According to DFT-r2SCAN, a substitutional gallium impurity at the boron site (Ga_B) (next to 1 N) in B₂NP (No. 160) (1/26 substitution) has an a of 2.936 Å, a lattice constant c of 14.55 Å, an average distance from the dopant atom to the nearest neighboring atom of 1.859 Å and a volume change per atom of 2.896 %. According to DFT-PBE, Sc₂InN₃ (No. 164) has an a of 3.246 Å and a lattice constant c of 15.82 Å. According to DFT-r2SCAN, a substitutional gallium impurity at the magnesium site (Ga_Mg) in chalcopyrite MgSnAs₂ (1/8 substitution) has an a of 6.123 Å, a lattice constant c of 11.77 Å, a doped-site bond distance d_avg, averaged over the 4 nearest neighbours of 2.497 Å and a volume change per atom of -0.233 %. According to DFT-PBE, S substituting for P in wurtzite AlP (P63mc) (5.56% S) has an a of 3.900 Å, a lattice constant c of 6.320 Å, a doped-site bond distance d_avg, averaged over the 4 nearest neighbours of 2.447 Å and a volume change per atom of -0.208 %. According to DFT-PBEsol, a sheet of GeAsSe has an a of 5.032 Å, a unit cell dimension b of 10.18 Å and a geometric thickness (center to center of the outermost atoms) of 3.406 Å. At the DFT-r2SCAN level, a substitutional tantalum impurity at the zirconium site (Ta_Zr) (site 1 of 2) in HfZr₂TiSi₄ (No. 6) (25% Ta-doped) shows an a of 5.181 Å, a unit cell dimension b of 3.737 Å, a lattice constant c of 6.788 Å, a doped-site bond distance d_avg, averaged over the 7 nearest neighbours of 2.707 Å and a volume change per atom of -2.221 %. At the DFT-PBEsol level, a substitutional gallium impurity at the gold site (Ga_Au) (site 1 of 3) in Au₃CuSn₄ (No. 10) (16.7% Ga-doped) shows an a of 5.365 Å, a unit cell dimension b of 4.307 Å, a lattice constant c of 7.472 Å, a doped-site bond distance d_avg, averaged over the 8 nearest neighbours of 2.790 Å and a volume change per atom of 0.362 %. According to DFT-PBEsol, a substitutional tin impurity at the antimony site (Sn_Sb) in a sheet of Bi₂Sb₂SeTe₅ (1/4 substitution) has an a of 4.250 Å, a unit cell dimension b of 7.341 Å, a geometric thickness (center to center of the outermost atoms) of 7.461 Å, a doped-site bond distance d_avg, averaged over the 6 nearest neighbours of 3.000 Å and a per-atom area change ΔA/A_0 of 0.134 %. According to DFT-PBE, Si₅C₄Ge (No. 82) has an a of 7.272 Å, a lattice constant c of 4.625 Å, a ρ_calc of 3.546 g/cm3, a mean nearest-neighbor separation of 1.960 Å and a mean bond length at the Si site for 3-fold coordination of 1.939 Å. According to DFT-PBEsol, In3AlPAs3 (P3m1) has an a of 4.187 Å and a lattice constant c of 13.76 Å. According to DFT-r2SCAN, a substitutional arsenic impurity at the silicon site (As_Si) (next to 4 Si) in GeSi₂ (No. 156) (1/16 substitution) has an a of 3.912 Å, a lattice constant c of 9.483 Å, a doped-site bond distance d_avg, averaged over the 4 nearest neighbours of 2.445 Å and a volume change per atom of 0.283 %. According to DFT-PBEsol, G-phase Ti₆Ni₁₆Ge₇ has an a of 11.26 Å. As measured, Ti6Ni16Ge7 (Fm-3m) has a = 11.47 Å (Mg6Cu16Si7 type).